WMoS2Te2 (space group P-6m2), +1.6% biaxial strain in the (0001) plane / r2SCAN+rVV10 (remark: without LO-TO splitting) / highest-frequency Γ mode without LO–TO splitting 425 cm^-1
WAsSe4 (space group I41/a) / PBEsol / E$_f$ 0.1 eV per atom
Nb6As5P (space group C2), +2% biaxial strain in the (001) plane / PBEsol / strain energy per atom 15.82 meV atom⁻¹ / mean biaxial stress (tension positive) 7.461 GPa
CaF$_4$Mg (space group P4/mmm) / PBE (remark: doubtful) / static dielectric constant 14
ordered Cd$_{0.5}$Zn$_{0.5}$S (space group P3m1), -3% biaxial (11$\bar{2}$0) strain at constant perpendicular cell length / PBEsol / average nearest-neighbor distance 2.325 Å / minimum first-shell distance around Cd 2.441 Å / longest Cd bond length in the first coordination shell 2.456 Å
Ta2SiGe3 (space group Amm2) / PBE+SOC / calculated band-gap energy 0.0 eV; vs measured: TaGe1.5Si0.5 (alloy): band gap 0 eV (metallic, no gap)
In6P5As (space group C222), -2.4% biaxial strain in the (001) plane / PBE / lattice parameter a 5.852 Å / length of lattice vector b 17.55 Å / c lattice constant 6.146 Å / theoretical density 4.833 g/cm^3 / average nearest-neighbor distance 2.569 Å / minimum first-shell distance around In 2.562 Å
HfN$_6$Nb$_4$Ta (space group Pm), uniaxial strain ε = -2.4% along [010] / r2SCAN / longest Nb bond length in the first coordination shell 2.263 Å / average lateral strain 0.574 %
Cl$_6$Cs$_2$GeHg (space group Amm2) / PBEsol / V/N 29 Å^3/atom
AgAlCl$_6$K$_2$ (space group Fm$\bar{3}$m), +0.8% equibiaxial strain in (001) / PBE / electron band mass 0.32 m_0
BeZn2 (space group Amm2) / PBEsol / near-Fermi-level density of states (DOS, window half-width ≈ 0.2 eV) 0.195 states/eV per atom
ordered Hf$_{0.5}$Zr$_{0.5}$Si$_{0.5}$Ge$_{0.5}$Te$_4$, ultrathin sheet, uniaxial ε = +2% along the shortest lattice translation / SevenNet-l3i5 (machine-learned potential) / strain energy per atom 1.664 meV atom⁻¹ / uniaxial stress (tension positive) 0.716 N/m
ordered ScIn$_{0.5}$Ga$_{0.5}$Se$_3$ (space group R3) / SevenNet-0 (machine-learned potential) / V/N 25 Å^3/atom
Ti3VSi8 (space group Cm) / PET-OMat-S (machine-learned potential) / V/N 14 Å^3/atom
GeSi$_2$ (space group P3m1) / WC (remark: doubtful: it includes the strain energy of another functional's geometry) / E$_f$ 0.0 eV per atom
Mo2S3Se (space group P3m1) / PBEsol / directionally averaged hole effective mass (harmonic mean) 0.784 m_0
FeNa$_2$O$_4$V (space group C2/m) / SevenNet-0 (machine-learned potential) / Voigt–Reuss–Hill shear modulus 35.48 GPa / isotropic Young's modulus in the Voigt–Reuss–Hill (VRH) scheme 95.36 GPa
ordered In$_{0.25}$Ga$_{0.75}$Te (space group P3m1) / PBE+D3(BJ) / lattice parameter a 4.138 Å / c lattice constant 16.79 Å / theoretical density 5.564 g/cm^3 / average nearest-neighbor distance 2.629 Å / minimum first-shell distance around In 2.614 Å / longest In bond length in the first coordination shell 2.819 Å
ScGa2AlN4 (space group P3m1) / PET-OMAD-S (machine-learned potential) / K$_0$ 172 GPa
In2S2Se (space group Cc), -4.5% biaxial strain in the (001) plane / PBEsol / V/N 22 Å^3/atom
BrCsF$_6$ (space group R$\bar{3}$), [0001] axis strained by -2.25%, remaining dimensions unchanged / PBE0@PBE / calculated minimum direct band gap 6.135 eV
NbTaB2 (space group P4/mmm) / PBE / θ$_D$ from elastic constants 574.9 K
ordered Sn$_{0.5}$Ge$_{0.25}$Si$_{0.25}$ (space group R3m) / MACE-MPA-0 (machine-learned potential) / V/N 28 Å^3/atom
ordered In$_{0.5}$Ga$_{0.5}$AlSe$_3$ (space group R3) / WC / Voigt–Reuss–Hill shear modulus 31.10 GPa / isotropic Young's modulus in the Voigt–Reuss–Hill (VRH) scheme 81.34 GPa / elastic modulus C$_{11}$ 120.0 GPa / elastic modulus C$_{12}$ 56.19 GPa / elastic modulus C$_{13}$ 41.46 GPa / elastic modulus C$_{33}$ 117.2 GPa
FeLuNiO$_4$ (space group R3m), +2.4% equibiaxial strain in (0001) / PET-OMat-S (machine-learned potential) / V/N 13 Å^3/atom
N$_4$NbTa$_2$Ti (space group R3m), at a pressure of 6 GPa / PET-MAD-S 1.6 (machine-learned potential) / V/N 10 Å^3/atom
ZnSnO3 (space group R32), -3.6% biaxial strain in the (0001) plane / PBE / V/N 11 Å^3/atom
ordered Ba$_{0.75}$Sr$_{0.25}$CoO$_3$ (space group Pm), NM calculation / PBEsol / lattice parameter a 4.723 Å / length of lattice vector b 5.539 Å / c lattice constant 9.552 Å / theoretical density 6.164 g/cm^3 / average nearest-neighbor distance 2.029 Å
Ag2TaSbO6 (space group R-3), +1.8% shear strain between [1-100] and [0001] / HSE06@PBE / calculated minimum direct band gap 3.438 eV
MgI2O6 (space group P3) / PBE+D3(BJ) / calculated band-gap energy 3.3 eV
hexagonal Na3Sb (space group P63/mmc), +1.6% biaxial strain in the (0001) plane, other dimensions held / PBEsol / lowest zone-center optical phonon frequency (negative if imaginary) 42.16 cm^-1
AlAs$_2$In$_2$N (space group P3m1), at a pressure of 4.5 GPa / PBE / lattice parameter a 3.835 Å / c lattice constant 9.985 Å / theoretical density 5.489 g/cm^3 / average nearest-neighbor distance 2.345 Å / mean distance between the aluminum site and the 4 closest atoms 2.291 Å